DFT results

formula & functional & remark & n-type Schottky barrier height [eV] & p-type Schottky barrier height [eV] \\
\hline
cubic CuI(110) with a hexagonal C(0001) overlayer & r2SCAN+rVV10 with HSE06 band edges & this method failed a lab check: a barrier's change between two metals on one substrate & 1.39 & 1.17 \\
IrGe on a CdTe(001) substrate & r2SCAN with HSE06 band edges & this method failed a lab check: a barrier's change between two contacts on one III–V crystal; this method failed a lab check: a barrier's change between two nitrides or other such compounds on Si or Ge & 0.36 & 0.88 \\
ZrRh3 on BAs(001) & r2SCAN with HSE06 band edges & this method failed its lab check & 1.40 & 0.36 \\
orthorhombic GdGaO$_{3}$(001) with a tetragonal Zr$_{5}$Te$_{4}$(110) overlayer & r2SCAN+rVV10 with HSE06 band edges & this method failed a lab check: a barrier's change between two metals on one substrate; 4f levels left out & 1.64 & 4.18 \\